clean Si(100)-p(2×2) with buckled dimers, band of the rock of CH3 bonded to Si (the highest in wavenumber of 3 such; 3 modes per cell) at the reacting site after the step SiMe3Cl → SiMe3* + Cl*, in-plane cell area of 1.2 nm² by DFT-PBEsol (remark: the product may have lower forms) → harmonic wavenumber (intensity-weighted mean) 817 cm-1
alpha-quartz SiO$_{2}$ (P3$_{2}$21), H–S complex (H$_\text{i}$–S$_\text{O}$), charge +1, C1 symmetry, local vibrational mode: the 2nd highest of 2, a bend or wag of H across its bond to S, in a phonon gap by DFT-r2SCAN (remark: its lab check passed, but had no case like this; may lie within the host's longitudinal optical band) → harmonic wavenumber 883 cm-1